Formula; Space group; Case; Method; Result
Ta₂RuCo₅; Cmmm, orthorhombic; -; r2SCAN; "lattice parameter along the a axis 7.305 Å; b 7.324 Å; c 3.646 Å; volumetric mass density 12.90 g cm⁻³; average nearest-neighbor distance 2.556 Å; average distance from Co to its 12 nearest neighbors 2.580 Å"
YBO₂Se; Cmc2₁, orthorhombic; S dopant on an O site (S_O) (next to 2 B), substituted fraction x = 1/12; MACE-MPA-0 (machine-learned potential); substitution energy 4.3 eV